DFT results

Compound	Case	Functional	Remark	ΔE$_{rxn}$ (separated reactants → adsorbed products, surface annealed) [eV]
clean Ru(10$\bar{1}$0)	reaction SiMe3(NMe2) → C5H14NSi* + H* (by C-H scission; SiMe3(NMe2) = (dimethylamino)trimethylsilane), slab cell with a surface area of 0.92 nm²	optB88-vdW//r2SCAN+rVV10	not checked against measurements; its electronic state is in doubt; r2SCAN+rVV10's magnetism here may be an artefact	-2.09
bare Mo(110)	reaction RuCpEt(CO)2 → Ru(C5H5)(CO)2* + Et* (RuCpEt(CO)2 = dicarbonyl(cyclopentadienyl)(ethyl)ruthenium), 1.12 nm² cell	RPBE//r2SCAN+rVV10	not checked against measurements	-2.52